We ran r2SCAN+rVV10 on AgTaWO6 [Ima2] and found that its net magnetic moment is 0.00 μB per atom.